First-principles data

A neutral Ag vacancy (site 1 of 5) in Ag5Cu4 (space group I4mm) (36-atom cell, Ag-rich) was studied in DFT-LDA (remark: doubtful: it includes the strain energy of another functional's geometry), where its ΔEf equals 1.38 eV.

A neutral Br-on-Cl antisite in Rb2HfClBr5 (space group I4mm) (36-atom cell, from the pure elements) was studied in r2SCAN+D3(BJ)-ATM, where its ΔEf equals 0.43 eV.

Within LAK, a neutral sulfur monovacancy (3-fold site) in monoclinic AuSbOS (space group P21) (32-atom supercell, elemental reference states) (remark: doubtful: it includes the strain energy of another functional's geometry) is found to have a ΔEf of 0.84 eV.

Within SevenNet-l3i5 (machine-learned potential), a neutral iron monovacancy in tetragonal FeNi7 (space group P4/mmm) (Fe-rich limit, 32-atom supercell) is found to have a ΔEf of 1.58 eV.

Neutral interstitial lanthanum in rhombohedral La2Co2Si (space group R-3m) (35-atom supercell, elemental reference states) was studied in hybrid DFT (HSE06) (remark: doubtful: it includes the strain energy of another functional's geometry), where its ΔEf equals 1.17 eV.

Neutral tellurium on the mercury site in tetragonal KNaHgTe2 (space group I-4m2) (25-atom supercell, elemental reference states) was studied in MACE-MPA-0 (machine-learned potential), where its ΔEf equals 0.57 eV.

A neutral selenium monovacancy (site 5 of 6) in trigonal ZrSn4S4Se6 (space group P3m1) (45-atom supercell, elemental reference states) was studied in r2SCAN+D3(BJ), where its ΔEf equals 3.27 eV.

A neutral molybdenum monovacancy in hexagonal Nb3MoN4 (space group P-6m2) (32-atom supercell, elemental reference states) was studied in DFT (r2SCAN), where its ΔEf equals -0.39 eV.

A neutral selenium monovacancy (site 3 of 3) in trigonal TaPtSSe3 (space group P3m1) (24-atom supercell, elemental reference states) was studied in rVV10, where its ΔEf equals 1.58 eV.

Within DFT (PBEsol), a neutral hafnium monovacancy in tetragonal Hf4TiCN4 (space group I4/m) (30-atom supercell, elemental reference states) is found to have a ΔEf of 3.47 eV.

Within DFT (r2SCAN), a neutral tellurium monovacancy (next to 3 Sb) in monoclinic ScSbSeTe2 (space group C2/m) (30-atom supercell, elemental reference states) (remark: doubtful: it includes the strain energy of another functional's geometry) is found to have a ΔEf of 1.30 eV.

A neutral germanium monovacancy (8-fold site) in tetragonal SrMg4Ge3 (space group P4/mmm) (32-atom supercell, elemental reference states) was studied in DFT (PBEsol), where its ΔEf equals 2.00 eV.

Within MACE-MPA-0 (machine-learned potential), neutral indium on the gallium site (site 1 of 5) in trigonal InGa5Sb6 (space group P3m1) (48-atom supercell, elemental reference states) is found to have a ΔEf of 0.14 eV.

Within DFT (PBEsol), a neutral O interstitial in LaCu4P3 (space group P4/mmm) (32-atom cell, from the pure elements) is found to have a ΔEf of -1.35 eV.

Within DFT (r2SCAN), neutral vanadium on the niobium site in cubic NbVMo2 (space group Fm-3m) (32-atom supercell, elemental reference states) is found to have a ΔEf of 0.00 eV.

Within r2SCAN+SOC, neutral interstitial selenium in hexagonal YTlSeTe (space group P-6m2) (32-atom supercell, elemental reference states) (remark: doubtful: it includes the strain energy of another functional's geometry) is found to have a ΔEf of 0.33 eV.